Computed values

r2SCAN+rVV10 predicts that a surface Zr atom (bonded to 6 O, and to O of the adsorbate; 1.8 Å below the adsorbate-free surface's top heavy atom) beside the adsorbed product of the step OH* + MeSO3H → O3SMe* + H2O on hydroxylated m-ZrO2(-111) slab with 4.5 bridge-bonded OH per nm² of surface (coverage 0.75 per nm²) (remark: the product may have lower forms) has a shortest Zr–O bond of 2.06 angstrom, a max. Zr-O bond distance of 2.22 angstrom and a surface–adsorbate Zr–O bond length of 2.30 angstrom.

PBEsol at r2SCAN's lattice predicts that a pair made of a N atom occupying an O lattice site and an Al atom occupying a Hf lattice site in monoclinic HfO2 (P21/c, monoclinic) (charge +3, at a 3-fold site of O, C1 symmetry) has a minimum N-O bond distance at the defect site of 1.307 angstrom and an interatomic distance d_Al–O from the defect Al, averaged over 3 adjacent O atoms of 1.853 angstrom.